Simulation summary

HSE06 on r2SCAN geometries gives an O atom (bonded to 2 Ga and 1 Zn; 3.09 Å from the defect) at interstitial H (charge -1; as H on metal; nearest metals Ga at 1.7 Å, Ga at 1.8 Å, Ga at 2.5 Å, In at 2.8 Å and Ga at 3.2 Å) in melt-quenched amorphous InGaZnO₄ (quench rate 270 K/ps) (remark: such values missed their lab check; a learned potential made the glass; usually not the lowest form at this charge; includes a lasting rearrangement of the glass) a ¹⁷O NMR quadrupolar coupling parameter C_Q of 5.74 MHz.